DFT results

formula, case, functional, remark, result
monoclinic HfO2, "Au_i, spin magnetic moments of 0 and 1 μB in charge states +1 and 0, respectively", HISS, one charge is never the lowest (negative U); such values missed their lab check, "Franck–Condon relaxation energy in charge state +1 after a vertical transition from charge state 0 1.26 eV; Huang–Rhys factor for lattice relaxation after the charge-state change 0 → +1, evaluated in charge state +1 34; energy of the effective phonon mode at charge +1, 1D configuration coordinate for the +1/0 transition 32 meV; Franck–Condon relaxation energy in charge state 0 after a vertical transition from charge state +1 1.29 eV; Huang–Rhys factor for lattice relaxation after the charge-state change +1 → 0, evaluated in charge state 0 36; energy of the effective phonon mode at charge 0, 1D configuration coordinate for the +1/0 transition 31 meV"
amorphous indium gallium zinc oxide with an atomic ratio of In:Ga:Zn = 1:4:1, "O atom (bonded to 1 In, 1 Ga and 1 Zn at 1.80 to 2.20 Å), defect-free, melt-quenched sample 2", HSE06 on r2SCAN geometries, such values missed their lab check; a learned potential made the glass, electric quadrupole coupling constant C_Q of the O-17 nucleus 5.51 MHz